{"formula": "tetragonal ordered Ge0.25Si0.75", "sg": "P-4m2", "case": "point defect Ag_Si, ordered alloy, host site 2g (neighbors: 2 × Si, 2 × Ge, ⟨d⟩ = 2.38 Å)", "xc": "r²SCAN", "remark": "may be far off, from a poor partition", "silver Bader net charge at a total defect charge of 0 [e]": -0.37, "silver Bader net charge at a total defect charge of -1 [e]": -0.39}